Within r2SCAN+U, NiPa4O10 (P-1) is found to have a magnetic moment on the nickel atom of 1.29 Bohr magnetons.
Within r2SCAN, Ir₂RhCo₂ (P-3m1) is found to have a magnetic moment on the cobalt atom of 2.04 Bohr magnetons, a magnetic moment on the rhodium atom of -0.17 Bohr magnetons and a magnetic moment on the iridium atom of 0.15 Bohr magnetons.